First-principles data

When the (2-21) surface of Na₄Ni₅O₁₀ [P-1, #2] is calculated with r2SCAN+U, the surface energy σ is 0.61 J m⁻².
When Y incorporated on the Cd sublattice in CdInPS [R3m, #160] is calculated with a hydrogen-like model (on r2SCAN+rVV10's band mass) (remark: a hydrogen-like estimate), the HSE06 donor ionization energy is 0.01 eV and the HSE06 depth of the defect's deepest level from the nearer band edge is 0.01 eV.
We ran r2SCAN+rVV10 on the (001) surface of Sc₄AsS₂ [Cmcm, #63] and found that its surface energy σ is 1.29 J m⁻².
When the (001) surface of Ti₆CN₂ [C2/m, #12] is calculated with r2SCAN (remark: on (001), next to Ti), the dissociation barrier of adsorbed NH₃ (r2SCAN) is 0.31 eV, the r2SCAN TS energy for NH₃ dissociation relative to the gas-phase molecule and clean surface is -0.878 eV and the dissociative chemisorption energy of NH₃ with fragments on neighbouring sites at the r²SCAN level is -3.55 eV.
When Ce₃Ni₆Si₂ [Im-3m, #229] is calculated with r2SCAN, the density ρ is 8.16 g/cm3, the formation energy with respect to competing phases is 26 meV per atom, the atomisation energy per atom is 5.02 eV/atom and the DOS(EF) is 0.94 per eV per atom.
When chalcopyrite BeGeP₂ is calculated with r2SCAN+rVV10, the shear elastic modulus is 71 GPa and the elastic modulus is 170 GPa.
When ZnSc₂O₄ [Fd-3m, #227] is calculated with DD-RSH-CAM with spin-orbit coupling, the calculated bandgap energy is 6.39 eV.
When the (11-20) surface of ZnGaAsS [R3m] (against: GaAs) is calculated with r2SCAN+rVV10, the ionization energy (IE) calculated with a semilocal XC functional is 5.30 eV and the depth of the conduction band minimum below the vacuum level in semilocal DFT is 3.75 eV.
When LaMn2GeN [Cmcm] is calculated with r2SCAN+rVV10, the shear elastic modulus is 69 GPa and the elastic modulus is 168 GPa.
We ran r2SCAN on Cr₄Re [I4/m, #87] and found that its volume per atom is 12.9 Å3/atom.
We ran r2SCAN+rVV10 on the (33-1) surface of Mg₂HgTe₃ [Cc, #9] and found that its surface energy σ is 0.39 J m⁻².
We ran r2SCAN on the (110) surface of Sc₂TiO₅ [Cmc2₁, #36] and found that its valence band maximum below the vacuum level is 6.41 eV.